Computed values

According to r²SCAN+rVV10, V substituting for Mn in MnCoNi2 (P4/mmm) (1 in 8) (remark: doubtful: it includes the strain energy of another functional's geometry) has a substitution energy of 0.23 eV.
At the HSE06 level, the point defect S_C (site 4 of 4) in triclinic NbTa₃Ti₄C₈ (P1̄) (substituted fraction x = 1/16) (remark: doubtful: it includes the strain energy of another functional's geometry) shows a substitution energy of 0.98 eV.
At the r²SCAN+SOC level, the point defect Sb_Te (site 1 of 4) in monoclinic PtSTe (Pm) (substituted fraction x = 1/8) (remark: doubtful: it includes the strain energy of another functional's geometry) shows a substitution energy of -0.03 eV.
According to AM05, the point defect Co_Si (next to 4 Si) in orthorhombic GeSi₂ (Pmna) (substituted fraction x = 1/16) (remark: doubtful: it includes the strain energy of another functional's geometry) has a substitution energy of 1.61 eV.
At the r2SCAN level, Al substituting for Ga in Ni2GaGeO6 (R3) (1 in 4) shows a substitution energy of -2.97 eV.
At the SevenNet-l3i5 (machine-learned potential) level, Ag substituting for Mg (site 5 of 7) in Mg14ZrAl (Amm2) (1 in 28) shows a substitution energy of -0.34 eV.
At the r2SCAN level, the point defect Y_Pd in trigonal In₃Pd₂ (P3̄m1) (substituted fraction x = 1/18) shows a substitution energy of 1.92 eV.
At the MS-B86bl level, the point defect Cr_Mn in tetragonal MnYb₂Se₄ (I4₁/amd) (substituted fraction x = 1/4) (remark: doubtful: it includes the strain energy of another functional's geometry) shows a substitution energy of 1.61 eV.
At the rVV10 level, the point defect Co_Ir (site 2 of 2) in tetragonal Ir₃Ru (I4/mmm) (substituted fraction x = 1/24) (remark: doubtful: it includes the strain energy of another functional's geometry) shows a substitution energy of 0.20 eV.
At the MS-PBEl level, the point defect Se_Bi in cubic bismuth orthogermanate (Bi₄Ge₃O₁₂) (I4̄3d) (substituted fraction x = 1/8) (remark: doubtful: it includes the strain energy of another functional's geometry) shows a substitution energy of 4.39 eV.
According to r2SCAN, the point defect Pd_Ir in rhombohedral InIr₂Sc₄ (R3̄m) (substituted fraction x = 1/8) has a substitution energy of 0.51 eV.
At the SevenNet-l3i5 (machine-learned potential) level, Br substituting for S (site 2 of 3) in V2S3 (P-1) (1 in 18) (remark: doubtful) shows a substitution energy of 0.50 eV.
According to HSE06, the point defect In_Cu in chalcopyrite CuBSe₂ (I4̄2d) (substituted fraction x = 1/10) (remark: doubtful: it includes the strain energy of another functional's geometry) has a substitution energy of 2.90 eV.
According to PBEsol, the point defect Hg_Zn in beta-zinc molybdenum oxide (substituted fraction x = 1/4) has a substitution energy of 2.80 eV.
According to r²SCAN+SOC, Y substituting for La in LaIrAl6 (P4/mmm) (1 in 4) has a substitution energy of 0.48 eV.
At the PBEsol level, the point defect K_Ba in tetragonal Ti₂LaBaO₅ (P4/mmm) (substituted fraction x = 1/4) shows a substitution energy of 1.14 eV.